formula	space group	system	method	remark	shortest interatomic distance d(Ru–Ru) at the highest stress for pairs that were neighbours before straining [Å]	largest separation of initially neighboring ruthenium atoms at the highest stress reached [Å]
cubic Ru	Fm-3m	[100] compression with full transverse and shear relaxation	r2SCAN	run without spin, though a magnetic state lies lower at the highest stress; past the first instability in r2SCAN	2.59	2.85